r²SCAN run on V12Al3Sn (Fm-3) (remark: doubtful: the cell and its end members may not have kept one structure) finished: mixing energy relative to V3Sn and V3Al in the Pm-3n structure = 4.870 meV/atom